First-principles data

With SCAN+rVV10, we obtain for the (100) surface of Mg5La2Sc [I4/mmm] (12.5 Å film) (remark: doubtful: it includes the strain energy of another functional's geometry) a surface energy of 1.0 J/m2.